orthorhombic Sc$_3$Ta$_3$Al$_2$N$_2$ (Amm2) was studied in MACE-MPA-0 (machine-learned potential), where its shear modulus (Hill average) equals 63.24 GPa, its Young's modulus (Hill average) equals 159.8 GPa, its Poisson's ratio (Hill average) equals 0.264, its longitudinal speed of sound in a polycrystal equals 4.972 km/s, its transverse speed of sound in a polycrystal equals 2.815 km/s and its elastic Debye temperature equals 371.4 K.
tetragonal FeCo$_2$PtNi$_4$ (P4mm) was studied in MACE-MPA-0 (machine-learned potential), where its shear modulus (Hill average) equals 95.89 GPa, its Young's modulus (Hill average) equals 248.8 GPa, its elastic constant C11 equals 288.0 GPa, its elastic constant C12 equals 159.9 GPa, its elastic constant C13 equals 165.6 GPa and its elastic constant C33 equals 285.9 GPa.
rhombohedral LiBiO$_3$ (R-3c) was studied in SevenNet-l3i5 (machine-learned potential), where its shear modulus (Hill average) equals 54.08 GPa, its Young's modulus (Hill average) equals 136.6 GPa, its elastic constant C11 equals 175.0 GPa, its elastic constant C12 equals 64.85 GPa, its elastic constant C13 equals 64.12 GPa and its elastic constant C33 equals 133.8 GPa.
Within MACE-MPA-0 (machine-learned potential), rhombohedral Ni$_4$Sb$_3$S$_5$ (R3) is found to have a shear modulus (Hill average) of 45.40 GPa, a Young's modulus (Hill average) of 117.0 GPa, an elastic constant C11 of 138.6 GPa, an elastic constant C12 of 56.25 GPa, an elastic constant C13 of 70.71 GPa and an elastic constant C33 of 165.0 GPa.
cubic ScAs (Fm-3m) (on the lattice of ScP) was studied in PET-OMAD-S (machine-learned potential), where its shear modulus (Hill average) equals 60.68 GPa, its Young's modulus (Hill average) equals 156.9 GPa, its elastic constant C11 equals 305.1 GPa, its elastic constant C12 equals 36.85 GPa, its elastic constant C44 equals 33.37 GPa and its Poisson's ratio (Hill average) equals 0.293.
MgAlSe2I (P2/m) was studied in PBE+D3(BJ), where its shear modulus (Hill average) equals 15.47 GPa, its Young's modulus (Hill average) equals 40.63 GPa, its Poisson's ratio (Hill average) equals 0.313, its longitudinal speed of sound in a polycrystal equals 3.724 km/s and its transverse speed of sound in a polycrystal equals 1.942 km/s.
Within MACE-MPA-0 (machine-learned potential), CaMg4Nd (F-43m) (remark: not the ground state) is found to have a shear modulus (Hill average) of 20.42 GPa, a Young's modulus (Hill average) of 50.48 GPa, an elastic constant C11 of 55.32 GPa, an elastic constant C12 of 20.22 GPa and an elastic constant C44 of 22.58 GPa.
Within WC, trigonal CaMg$_2$Bi$_2$ (P-3m1) (on the lattice of CaMg2Sb2) is found to have a shear modulus (Hill average) of 27.41 GPa, a Young's modulus (Hill average) of 69.39 GPa, an elastic constant C11 of 87.32 GPa, an elastic constant C12 of 36.21 GPa and an elastic constant C13 of 31.20 GPa.
Al4P3As (R3m) was studied in GFN1-xTB (tight binding), where its shear modulus (Hill average) equals 35.45 GPa, its Young's modulus (Hill average) equals 90.81 GPa, its elastic constant C11 equals 124.2 GPa, its elastic constant C12 equals 45.52 GPa, its elastic constant C13 equals 37.24 GPa and its elastic constant C33 equals 132.5 GPa.
Within SevenNet-0 (machine-learned potential), trigonal InGaAlAs$_3$ (P3m1) is found to have a shear modulus (Hill average) of 22.05 GPa, a Young's modulus (Hill average) of 58.06 GPa, an elastic constant C11 of 86.26 GPa, an elastic constant C12 of 38.19 GPa, an elastic constant C13 of 32.97 GPa and an elastic constant C33 of 94.56 GPa.
Cu3In2AlO6 (C2/m) was studied in AM05, where its shear modulus (Hill average) equals 41.69 GPa, its Young's modulus (Hill average) equals 113.7 GPa, its Poisson's ratio (Hill average) equals 0.364, its longitudinal speed of sound in a polycrystal equals 5.712 km/s and its transverse speed of sound in a polycrystal equals 2.643 km/s.
monoclinic ZrWN (Cm) was studied in PET-MAD-S 1.6 (machine-learned potential), where its shear modulus (Hill average) equals 108.1 GPa, its Young's modulus (Hill average) equals 282.2 GPa, its Poisson's ratio (Hill average) equals 0.305, its longitudinal speed of sound in a polycrystal equals 5.751 km/s, its transverse speed of sound in a polycrystal equals 3.046 km/s and its elastic Debye temperature equals 423.3 K.
orthorhombic GeSn$_8$C (Imm2) was studied in MACE-MPA-0 (machine-learned potential), where its shear modulus (Hill average) equals 15.60 GPa and its Young's modulus (Hill average) equals 42.61 GPa.
wurtzite CdTe was studied in Stillinger-Weber (force field), where its shear modulus (Hill average) equals 19.95 GPa, its Young's modulus (Hill average) equals 51.79 GPa, its elastic constant C11 equals 70.65 GPa, its elastic constant C12 equals 30.41 GPa, its elastic constant C13 equals 27.00 GPa and its elastic constant C33 equals 74.09 GPa. Experiment gives CdTe (F-43m) a shear modulus of 14 GPa (polycrystal, 298 K) and a Young's modulus of 36.5 GPa (polycrystal, 298 K, hot-pressed).
orthorhombic ZrWTi$_2$O$_8$ (Pmmm) was studied in SevenNet-l3i5 (machine-learned potential), where its shear modulus (Hill average) equals 77.65 GPa, its Young's modulus (Hill average) equals 206.4 GPa, its Poisson's ratio (Hill average) equals 0.329, its longitudinal speed of sound in a polycrystal equals 7.232 km/s, its transverse speed of sound in a polycrystal equals 3.651 km/s and its elastic Debye temperature equals 534.6 K.
NbMoN2 (P63/mmc) was studied in MACE-MPA-0 (machine-learned potential), where its shear modulus (Hill average) equals 181.8 GPa, its Young's modulus (Hill average) equals 477.1 GPa, its elastic constant C11 equals 666.8 GPa, its elastic constant C12 equals 312.6 GPa, its elastic constant C13 equals 249.5 GPa and its elastic constant C33 equals 869.4 GPa.